Computed values

compound  space group  system  functional  remark  result
Co₃Ag₂Ni  C2/m  -  LDA  -  electronic density of states near the Fermi level (within about 0.2 eV) 1.017 states/eV per atom; spin polarization near the Fermi level -66.65 %; largest local magnetic moment (spin contribution) 1.712 Bohr magnetons
NiGe  I4₁/amd  -  HISS  -  electronic density of states near the Fermi level (within about 0.2 eV) 0.416 states/eV per atom; Fermi-surface average of v_F 6.509 10⁵ m/s
CaAuSi3  I4mm  -  r²SCAN+SOC  -  electronic density of states near the Fermi level (within about 0.2 eV) 0.241 states/eV per atom
Ti₂ZrS₃Se₃  P3m1  at 2 GPa  r²SCAN+D3(BJ)  -  electronic density of states near the Fermi level (within about 0.2 eV) 0.173 states/eV per atom
TaIrPtZn  I-4m2  -  r2SCAN  -  electronic density of states near the Fermi level (within about 0.2 eV) 0.179 states/eV per atom; Fermi-surface average of v_F 3.694 10⁵ m/s
ZrHgTe₂  R-3m  -  AM05  doubtful: it relaxed to a cell whose proportions differ from the given one's by over 8%  electronic density of states near the Fermi level (within about 0.2 eV) 0.290 states/eV per atom; Fermi-surface average of v_F 5.213 10⁵ m/s
Hf₂CSn MAX phase  -  +4.5% shear deformation between [1-100] and [0001]  OFR2  -  electronic density of states near the Fermi level (within about 0.2 eV) 0.380 states/eV per atom
ordered Sn₀.₅Ge₀.₅  P3m1  at 4.5 GPa  WC  -  electronic density of states near the Fermi level (within about 0.2 eV) 0.146 states/eV per atom
Ti₂MoNbRu₄  P4/mmm  -  optPBE-vdW  -  electronic density of states near the Fermi level (within about 0.2 eV) 1.140 states/eV per atom
MoIr₂Cu  P4/mmm  -  HSEsol  -  electronic density of states near the Fermi level (within about 0.2 eV) 0.606 states/eV per atom; Fermi-surface average of v_F 6.693 10⁵ m/s; isotropic shear modulus μ (Hill approximation) 144.1 GPa; Hill-averaged Young's modulus 371.8 GPa; C11 556.5 GPa; C12 143.9 GPa
Ag₂GaTlO₄  P-3m1  -  LDA  -  electronic density of states near the Fermi level (within about 0.2 eV) 0.216 states/eV per atom
SrCa₂Si  P4/mmm  lattice fixed to that of SrCa₂Ga  LDA  -  electronic density of states near the Fermi level (within about 0.2 eV) 0.884 states/eV per atom; Fermi-surface average of v_F 3.400 10⁵ m/s
ordered Tl₂S₀.₅Se₀.₅  C2/m  -  r²SCAN+rVV10  -  electronic density of states near the Fermi level (within about 0.2 eV) 0.061 states/eV per atom; isotropic shear modulus μ (Hill approximation) 9.55 GPa; Hill-averaged Young's modulus 25.01 GPa; Poisson's ratio from the Hill-averaged bulk and shear moduli 0.309; isotropic aggregate V_P 2.035 km s⁻¹; aggregate shear-wave velocity V_S 1.069 km s⁻¹
Sc₃ZnAl₂  P4/mmm  +1.5% (110) biaxial strain  r2SCAN  -  electronic density of states near the Fermi level (within about 0.2 eV) 0.509 states/eV per atom; strain energy per atom 4.998 meV/atom; average in-plane stress (tensile positive) 2.755 GPa
AuCu4In  P3m1  -  r²SCAN+SOC  doubtful  electronic density of states near the Fermi level (within about 0.2 eV) 0.269 states/eV per atom
WSe4  P4/mcc  -  SG4  doubtful  electronic density of states near the Fermi level (within about 0.2 eV) 0.486 states/eV per atom
HfFe₅  F-43m  at 5 GPa  PBEsol  -  electronic density of states near the Fermi level (within about 0.2 eV) 0.948 states/eV per atom; spin polarization near the Fermi level -23.91 %; largest local magnetic moment (spin contribution) 2.781 Bohr magnetons
MoV₂S₆  R-3  -  optB88-vdW  -  electronic density of states near the Fermi level (within about 0.2 eV) 0.628 states/eV per atom
V3S3SeTe2  Cm  -  rVV10  -  electronic density of states near the Fermi level (within about 0.2 eV) 0.454 states/eV per atom; spin polarization near the Fermi level -49.09 %; largest local magnetic moment (spin contribution) 0.771 Bohr magnetons
Ca2Sc6O  Fm-3m  -  HSE06  -  electronic density of states near the Fermi level (within about 0.2 eV) 1.165 states/eV per atom
FeNi₂ZnN  P4/mmm  -  PBEsol  doubtful: two programs disagree under PBEsol  electronic density of states near the Fermi level (within about 0.2 eV) 0.754 states/eV per atom; spin polarization near the Fermi level 16.63 %
CuAl2  Cmcm  -  r²SCAN+SOC  -  electronic density of states near the Fermi level (within about 0.2 eV) 0.331 states/eV per atom
ZrNi6Al  P4/mmm  at 16 GPa  TM  -  electronic density of states near the Fermi level (within about 0.2 eV) 0.665 states/eV per atom
LiCu₃  Pmm2  -  optB88-vdW  -  electronic density of states near the Fermi level (within about 0.2 eV) 0.319 states/eV per atom
Sn₃Pb₃Si₂  P3m1  -  r2SCAN  -  electronic density of states near the Fermi level (within about 0.2 eV) 0.194 states/eV per atom
MgMoBr6  R-3  -  optB88-vdW  -  electronic density of states near the Fermi level (within about 0.2 eV) 0.491 states/eV per atom; spin polarization near the Fermi level 100 %; largest local magnetic moment (spin contribution) 1.822 Bohr magnetons
LaCuGaAl₂  Imm2  -  MS2  -  electronic density of states near the Fermi level (within about 0.2 eV) 0.269 states/eV per atom
SrCo₂B₂N  I4/mmm  at 5 GPa  rev-vdW-DF2  -  electronic density of states near the Fermi level (within about 0.2 eV) 0.725 states/eV per atom
NbCu₂  Immm  lattice fixed to that of NbNi₂  SOGGA  -  electronic density of states near the Fermi level (within about 0.2 eV) 0.623 states/eV per atom; Fermi-surface average of v_F 3.791 10⁵ m/s
LaCo₂In₂B  P4/mmm  -  HSE06  -  electronic density of states near the Fermi level (within about 0.2 eV) 0.328 states/eV per atom; spin polarization near the Fermi level -3.01 %; largest local magnetic moment (spin contribution) 1.661 Bohr magnetons
MnFeSn₂  Fm-3m  -  PBEsol  -  electronic density of states near the Fermi level (within about 0.2 eV) 0.901 states/eV per atom; Fermi-surface average of v_F 3.217 10⁵ m/s; spin polarization near the Fermi level -51.94 %; isotropic shear modulus μ (Hill approximation) 11.06 GPa; Hill-averaged Young's modulus 32.05 GPa; C11 122.4 GPa
CaRhNiPb₂  I-4m2  -  HSE06  -  electronic density of states near the Fermi level (within about 0.2 eV) 0.468 states/eV per atom